crystal & system & theory & shortest interfacial Cl-S bond, adsorbate Cl to substrate S [Å] \\
\hline
Cl-adsorbed freestanding monolayer MoS$_{2}$ & coverage 0.72 per nm² & r2SCAN+rVV10 & 2.41 \\